{"formula": "O vacancy capturing one H in amorphous In-Sn-O (In:Sn = 9:1)", "case": "averaged over sites", "xc": "DFT-r2SCAN", "remark": "a learned potential made the glass; not checked against measurements", "reaction energy per H of filling the vacancy from H2 gas (negative if favourable) (charge 0 when empty and +1 when filled, Fermi level at the conduction band minimum) [eV]": -0.91, "reaction energy per H of filling the vacancy from H2 gas (negative if favourable) (charge +2 when empty and +1 when filled, Fermi level at the conduction band minimum) [eV]": 0.33}